Calculated properties

monoclinic HfO2 (P2_1/c), pair made of oxygen-site sulfur and hafnium-site tungsten (S_O–W_Hf), charge -1, spin 3/2, on the O site with 3 Hf at a mean 2.08 Å, about C1 symmetry, nucleus: W with 5 O at 2.02 to 2.20 Å and 1 S at 2.29 Å, part of the defect and with the most spin by HSE (remark: transition-metal guests' couplings missed their lab check; much of the isotropic part may be the PAW potential's error; the PAW potential made test molecules' isotropic parts too large; the orbital term is left out, and may be large; the isotropic part lacks core polarization; in a test radical the isotropic part was over 25% off the all-electron value) -> ¹⁸³W hyperfine tensor principal value of smallest magnitude -134 MHz, ¹⁸³W hyperfine tensor principal value of intermediate magnitude -139 MHz, ¹⁸³W hyperfine coupling Azz (principal component with the largest absolute value) -139 MHz